First-principles data

Task: estimate the PBEsol result for InAlNSb (P3m1) (remark: doubtful).
Answer: avg. Fermi velocity v$_{F}$ 4.646 10⁵ m/s

Task: estimate the optB86b-vdW result for TiAg (P4/nmm) (remark: doubtful).
Answer: avg. Fermi velocity v$_{F}$ 3.785 10⁵ m/s

Q: What does PBE give for ordered Ta$_{0.5}$Nb$_{0.5}$As$_{0.5}$P$_{0.5}$ (P3m1) (remark: doubtful)?
A: The avg. Fermi velocity v$_{F}$ is 2.921 10⁵ m/s.

Q: What does revPBE give for Heusler Co$_{2}$FeGe?
A: The avg. Fermi velocity v$_{F}$ is 2.893 10⁵ m/s and the maximum site-projected spin moment is 2.811 Bohr magnetons.

Q: What does optB86b-vdW give for Ga (Cmce) (remark: doubtful)?
A: The avg. Fermi velocity v$_{F}$ is 7.155 10⁵ m/s.

Q: What does PBE give for NiAg$_{3}$ (P4/mmm)?
A: The avg. Fermi velocity v$_{F}$ is 5.358 10⁵ m/s.

Task: estimate the LDA result for InGaNAs (R3m) (remark: doubtful).
Answer: avg. Fermi velocity v$_{F}$ 3.788 10⁵ m/s

Q: What does LDA give for TlGaTeS (R3m) (remark: doubtful)?
A: The avg. Fermi velocity v$_{F}$ is 3.833 10⁵ m/s.

Q: What does PBE give for InBi (P4/nmm)?
A: The avg. Fermi velocity v$_{F}$ is 6.512 10⁵ m/s.

Task: estimate the PW91 result for TiCd (P4/nmm) (remark: doubtful).
Answer: avg. Fermi velocity v$_{F}$ 3.715 10⁵ m/s

Q: What does r2SCAN give for AgCuAl2 (P4mm) (remark: doubtful)?
A: The avg. Fermi velocity v$_{F}$ is 7.963 10⁵ m/s.

Q: What does PBE give for Co$_{3}$Fe (Pm-3m) (remark: doubtful)?
A: The avg. Fermi velocity v$_{F}$ is 3.012 10⁵ m/s.